Simulation summary

rhodium germanide (Rh8Ge) (space group I4/mmm), ε_biax = -3% in the (110) plane | hybrid DFT (HSE06) | electronic density of states near the Fermi level (within about 0.2 eV): 0.942 states/eV per atom
tantalum sulfide (TaS2) (space group R-3m) | rev-vdW-DF2 | electronic density of states near the Fermi level (within about 0.2 eV): 0.506 states/eV per atom
antiperovskite La3InN (space group Pm-3m) | AM05 | electronic density of states near the Fermi level (within about 0.2 eV): 0.519 states/eV per atom
CdAg3 (space group P63/mmc), on the lattice of PdAg3 | DFT (r2SCAN) | electronic density of states near the Fermi level (within about 0.2 eV): 0.233 states/eV per atom
Hf3SSe2Te3 (space group P3m1) | rev-vdW-DF2 | electronic density of states near the Fermi level (within about 0.2 eV): 0.240 states/eV per atom
W-Ru-Ag compound WRu4Ag3 (space group I4/mmm) | HSEsol | electronic density of states near the Fermi level (within about 0.2 eV): 0.664 states/eV per atom
Sr-Pd-Cu-Bi compound Sr2Pd3CuBi4 (space group P-4m2) | DFT-PBEsol | electronic density of states near the Fermi level (within about 0.2 eV): 0.446 states/eV per atom
AgCuCoSn (space group Pmmm), +3% shear strain between [010] and [100] | LAK | electronic density of states near the Fermi level (within about 0.2 eV): 0.700 states/eV per atom | mean Fermi speed: 3.435 10⁵ m/s | strain energy per atom: 3.639 meV atom⁻¹ | τ_shear: 2.405 GPa
potassium molybdenum telluride (K3MoTe4) (space group I-43m) | WC | electronic density of states near the Fermi level (within about 0.2 eV): 0.491 states/eV per atom | spin polarization P close to the Fermi level: 78.41 % | maximum local spin moment: 0.739 Bohr magnetons
MoHf2Se3Te3 (space group P3m1), on the lattice of MoW2Se3Te3 | hybrid DFT (HSE06) | electronic density of states near the Fermi level (within about 0.2 eV): 0.229 states/eV per atom
tantalum tungsten niobium carbide (TaWNbC3) (space group P3m1) | WC | electronic density of states near the Fermi level (within about 0.2 eV): 0.406 states/eV per atom
Fe-Co-Pd-Ni compound Fe2CoPdNi4 (space group P4/mmm), using the Fe2PtPdNi4 cell parameters | HSE03 | electronic density of states near the Fermi level (within about 0.2 eV): 0.314 states/eV per atom | spin polarization P close to the Fermi level: -47.28 % | maximum local spin moment: 3.597 Bohr magnetons
zirconium manganese aluminum silicide (Zr3MnAl3Si2) (space group P-62m) | BLYP | electronic density of states near the Fermi level (within about 0.2 eV): 0.482 states/eV per atom
Pt-Sn compound Pt8Sn (space group I4/mmm) | SG4 | electronic density of states near the Fermi level (within about 0.2 eV): 0.978 states/eV per atom
palladium gallium chloride (PdGaCl6) (space group P-1) | DFT (r2SCAN) (remark: doubtful: the average over energy may be far from the value at the Fermi level itself, and can even change the other way) | electronic density of states near the Fermi level (within about 0.2 eV): 0.632 states/eV per atom
GeC (space group P3m1), -3% biaxial strain in the (0001) plane, other dimensions held | DFT (LDA) | electronic density of states near the Fermi level (within about 0.2 eV): 0.181 states/eV per atom
Mo-Ir-Co-Pt compound Mo2IrCo2Pt3 (space group Pmm2) | vdW-DF-C09 | electronic density of states near the Fermi level (within about 0.2 eV): 1.104 states/eV per atom | spin polarization P close to the Fermi level: -11.95 % | maximum local spin moment: 1.556 Bohr magnetons
Zn4AuCuPt2La2 (space group P-4m2), +2.25% [110] uniaxial strain | DFT (r2SCAN) | electronic density of states near the Fermi level (within about 0.2 eV): 0.533 states/eV per atom | strain energy per atom: 0.086 meV atom⁻¹ | uniaxial stress σ (positive in tension): 0.363 GPa
Rh-Pt compound Rh3Pt2 (space group R-3m) | TM | electronic density of states near the Fermi level (within about 0.2 eV): 1.479 states/eV per atom
MAX-phase GaTi2N, ε = +1.6% along [1-100], all other strain components zero | AM05 | electronic density of states near the Fermi level (within about 0.2 eV): 0.427 states/eV per atom
Tl2AsGeH (space group P21/m) | vdW-DF-cx | electronic density of states near the Fermi level (within about 0.2 eV): 0.200 states/eV per atom
hexagonal VSi2, ε = +2% along [0001], all other strain components zero | DFT (r2SCAN) | electronic density of states near the Fermi level (within about 0.2 eV): 0.581 states/eV per atom | uniaxial stress σ (positive in tension): 8.780 GPa
Ca-Au-Ga-Al compound Ca2Au2Ga3Al (space group Cm), +1.2% [100] uniaxial strain | MS-B86bl | electronic density of states near the Fermi level (within about 0.2 eV): 0.288 states/eV per atom
nickel sulfide (Ni3S) (space group C2/m), at p = 5 GPa | optB88-vdW | electronic density of states near the Fermi level (within about 0.2 eV): 0.924 states/eV per atom